Computed values

Ba2PoO (P4/nmm, No. 129) | r2SCAN shifted to the HSE06 gap + spin-orbit coupling | theoretical energy difference ΔE (absorption onset minus band gap) 0.15 eV | threshold energy for direct absorption of 10 per micrometer 2.89 eV | α_direct at λ = 589 nm 1.8 per μm | ideal PCE at 0.5 μm absorber thickness (direct transitions only) 21.1 %
PbUF6 (Cmme, No. 67) | r2SCAN+U | abs(m_spin) on U (SOC) 1.59 μB
Cs3PbCd2Br9 (P-3m1) | r2SCAN+rVV10 | mean Cs Bader volume 41.1 Å^3 | mean Pb Bader volume 23.4 Å^3 | mean Cd Bader volume 16.6 Å^3 | mean Br Bader volume 39.0 Å^3
La8RuSn2 (C2/m) | r²SCAN | E_form -0.5 eV/atom